Relaxed structures from a DFT study of Y on Zr's site next to Y on Zr's site in HfZrO4 (Pc); polar orthorhombic phase, Hf and Zr in alternate (001) planes

They can include metastable forms, forms that only their symmetry keeps from distorting, and reference structures, such as a clean host or a free molecule. Many lattices were held, and may come from another functional. Learned potentials proposed many of the starting structures, and made any amorphous part.

A supercell with the defect (24 Hf, 96 O, 2 Y and 22 Zr atoms, charge -1, net moment 1 μB), relaxed in HSE06:
144
Lattice="-5.2731 -10.1022 5.0861 -5.25 5.0511 -10.1482 5.2808 -5.0511 -10.1641" pbc="T T T"
Y -0.089 -1.194 -17.74
O -1.383 -4.857 -16.513
O -1.424 0.215 -16.416
O -0.745 -2.209 -15.789
Hf -2.426 -6.213 -15.252
Hf 0.21 -3.865 -15.226
Hf -2.444 -1.191 -15.197
O -3.818 -5.202 -13.986
O -1.183 -4.789 -13.975
O -3.82 -0.171 -13.954
O -1.199 0.156 -13.908
O -4.593 -7.861 -13.495
O -1.861 -7.097 -13.502
O -4.544 -2.861 -13.43
O 0.725 -2.886 -13.392
O -1.95 -2.139 -13.331
Y -2.722 -8.901 -12.713
Zr -5.385 -6.224 -12.718
Zr -0.156 -6.216 -12.723
Zr -2.773 -3.858 -12.696
Zr 2.498 -3.876 -12.683
Zr -2.775 1.183 -12.668
Zr -0.134 -1.204 -12.649
O -1.312 -9.971 -11.361
O -4.002 -5.221 -11.412
O 1.235 -5.237 -11.404
O 3.869 -4.89 -11.439
O -1.357 -4.825 -11.412
O -4.024 -0.191 -11.409
O -1.396 0.185 -11.386
O -3.963 -10.214 -11.279
O -5.85 -7.265 -10.86
O -0.85 -7.301 -10.916
O 1.935 -2.861 -10.86
O -5.969 -2.203 -10.871
O -3.346 2.201 -10.889
O -3.521 -7.736 -10.772
O -3.332 -2.874 -10.843
O -0.684 -2.185 -10.83
Hf 0.178 -8.952 -10.162
Hf -2.437 -11.27 -10.143
Hf -5.126 -9.015 -10.067
Hf 2.817 -6.225 -10.147
Hf -2.394 -6.094 -10.11
Hf -5.075 -3.871 -10.136
Hf 0.224 -3.868 -10.142
Hf -2.435 -1.188 -10.146
Hf -5.067 1.167 -10.141
O -1.208 -9.921 -8.863
O 1.408 -5.255 -8.882
O -3.826 -5.222 -8.868
O -6.447 -4.882 -8.883
O -1.188 -4.85 -8.881
O 3.98 -4.785 -8.932
O -3.818 -0.261 -8.894
O -6.466 0.154 -8.906
O -1.19 0.175 -8.881
O -3.826 -10.298 -8.82
O 0.664 -7.936 -8.354
O 3.285 -7.277 -8.412
O -7.176 -7.244 -8.361
O -1.942 -7.212 -8.353
O -7.188 -2.185 -8.354
O -4.52 2.037 -8.378
O -1.925 -12.296 -8.345
O -4.578 -7.961 -8.267
O -4.566 -2.889 -8.326
O 0.724 -2.878 -8.338
O -1.914 -2.184 -8.331
Zr -0.161 -11.301 -7.603
Zr -2.783 -8.907 -7.575
Zr 2.471 -8.917 -7.637
Zr -5.416 -6.249 -7.589
Zr -0.145 -6.244 -7.593
Zr -8.048 -3.862 -7.601
Zr 2.501 -3.88 -7.62
Zr -2.79 -3.848 -7.58
Zr -5.412 -1.178 -7.615
Zr -0.14 -1.185 -7.609
Zr -2.791 1.166 -7.625
O 1.21 -10.276 -6.352
O -9.309 -5.224 -6.37
O -4.034 -10.289 -6.293
O -1.411 -9.92 -6.316
O -4.042 -5.238 -6.318
O 1.221 -5.223 -6.332
O -6.679 -4.87 -6.334
O -1.41 -4.868 -6.332
O -4.025 -0.194 -6.329
O -1.397 0.167 -6.33
O -0.738 -12.301 -5.805
O -3.342 -7.907 -5.764
O 1.895 -7.896 -5.818
O -5.983 -7.258 -5.795
O -0.724 -7.245 -5.796
O -3.34 -2.858 -5.784
O -8.618 -2.839 -5.814
O 1.953 -2.842 -5.781
O -5.976 -2.199 -5.816
O -0.705 -2.2 -5.794
O -3.37 2.22 -5.82
Hf 0.177 -13.994 -5.073
Hf -5.085 -8.926 -5.058
Hf 0.183 -8.925 -5.085
Hf -7.72 -6.222 -5.058
Hf -2.447 -6.217 -5.059
Hf -5.083 -3.874 -5.067
Hf 0.198 -3.869 -5.07
Hf -2.442 -1.173 -5.073
Hf -2.447 -11.277 -5.049
O -9.109 -5.237 -3.894
O -3.833 -10.281 -3.795
O -1.199 -9.905 -3.813
O -3.8 -5.218 -3.8
O -6.39 -4.937 -3.842
O -1.181 -4.871 -3.82
O -3.827 -0.186 -3.805
O -1.192 0.171 -3.816
O -4.556 -7.932 -3.259
O -7.201 -7.233 -3.258
O -1.927 -7.226 -3.261
O -4.573 -2.87 -3.27
O 0.708 -2.872 -3.272
O -1.932 -2.183 -3.279
O -1.953 -12.232 -3.213
Zr -2.783 -8.921 -2.524
Zr -5.413 -6.249 -2.514
Zr -0.155 -6.229 -2.537
Zr -2.792 -3.859 -2.524
Zr -0.157 -1.19 -2.531
O -4.038 -10.288 -1.255
O -4.019 -5.251 -1.253
O -1.417 -4.876 -1.27
O -1.401 -9.933 -1.248
O -3.352 -7.918 -0.717
O -5.999 -7.286 -0.712
O -3.419 -2.839 -0.736
O -0.741 -2.213 -0.728
Hf -2.453 -11.261 0.018
Hf -5.09 -8.936 0.006
Hf -2.456 -6.229 -0.002
O -3.823 -10.288 1.249
O -3.853 -5.237 1.254
O -4.576 -7.929 1.802
